Computed values

compound & symmetry & system & method & remark & result \\
\hline
β-Si3N4(0001) with NH2 at 6.0 × 10¹⁴ cm⁻² and NH at 6.0 × 10¹⁴ cm⁻² & - & reaction N-InMe2* + N2H4 → N-InMe(NHNH2)* + CH4 (co-reactant's ligand exchange; following N-H* + InMe3 → N-InMe2* + CH4; the grafted In is bonded to one N and two NH2 of the surface), 1.50 nm² supercell & RPBE//r2SCAN+rVV10 & not checked against measurements; includes a rearrangement of the surface; other bonds change too & E_ads before reaction (negative = bound) -0.61 eV \\
hydroxylated β-Ga2O3(010), with 5.8 terminal OH and 5.8 bridging OH per nm² & - & reaction O-GaMe2* + O → O-GaOMe* + Me (ligand's substitution by a radical; following O-H* + GaMe3 → O-GaMe2* + CH4; the grafted Ga is bonded to one O and one OH of the surface), 1.37 nm² cell & transition-state theory on HSE06-D3(BJ)//r2SCAN+rVV10 & not checked against measurements; a lower path may exist & log10 of the rate constant in s⁻¹ from the adsorbed state at 300 °C 9.2; log10 of the rate constant in s⁻¹ from the adsorbed state at 400 °C 9.8 \\
diamond cubic elemental silicon & - & substitutional indium neighboring substitutional gold, charge 0, spin 1, about C3v symmetry, nucleus: Si with 4 Si at 2.35 to 2.36 Å, 7.73 Å from the atom with the most spin, mean of 6 alike & r2SCAN on HSE06 geometries & the ground state is unsure & net spin within the atom's Voronoi cell 0.013 electrons \\
reaction TaH3Cp2(g) + Si2Cl6(g) + 19/6 H2(g) → TaSi2(s) + 10/3 CH3CCH(g) + 6 HCl(g) & - & - & CCSD(T) with measured sublimation enthalpies and rev-vdW-DF2's formation energy of the solid & - & ΔH_rxn(298 K) 7.49 eV \\
monoclinic zirconium(IV) oxide & P21/c, monoclinic & missing oxygen atom neighboring scandium replacing zirconium, charge 0, spin 1/2, on the O site with 3 Zr at a mean 2.09 Å, about C1 symmetry, nucleus: O with 3 Zr at 2.11 to 2.30 Å and 1 Sc at 2.22 Å, 4.44 Å from the atom with the most spin & DD-PBE0 on HSE06 geometries & - & isotropic ¹⁷O HFCC -7.36 MHz; electron–nuclear dipolar coupling constant T for ¹⁷O (A∥ = A_iso + 2T) -3.69 MHz; ¹⁷O quadrupolar coupling constant C_Q 0.93 MHz; net spin within the atom's Voronoi cell 0.053 electrons \\
unsupported ultrathin film of rutile-phase GeO2 (P42/mnm) consisting of 4 cation planes parallel to (110) & - & cell: 2×1, cell area: 36 Å², HF uptake: 4 per face per cell & PBEsol on r2SCAN+rVV10 geometries & not checked against measurements; some molecules are loosely bound and turn easily; sensitive to the arrangement of H & magnitude of the vacuum potential step across the slab 0.01 eV \\
wurtzite gallium mononitride & - & manganese replacing gallium neighboring magnesium replacing gallium, charge 0, spin 3/2, about Cs symmetry, nucleus: Mg with 4 N at 2.02 to 2.12 Å, part of the defect, 3.18 Å from the atom with the most spin & HSE06 hybrid DFT & the isotropic part lacks core polarization & smallest-magnitude principal value of the ²⁵Mg hyperfine tensor -0.64 MHz; ²⁵Mg HFC principal component A_ii (middle in magnitude) -0.66 MHz; largest-magnitude principal value of the ²⁵Mg hyperfine tensor -1.09 MHz \\
GaAs (110) slab with every top Ga bonded to one OH and every top As to one H & - & etch step *Ga + *AsH + HF(g) + NH3(g) → *Ga-F + *AsH-H + NH3(g) (HF splitting its H-F bond over Ga and AsH, with NH3 as the proton's relay), 1.35 nm² surface cell & r2SCAN+rVV10 & not checked against measurements; the surface is metastable, as it has a lower form & joint adsorption energy of both molecules prior to reaction, with negative values for bound states -1.51 eV \\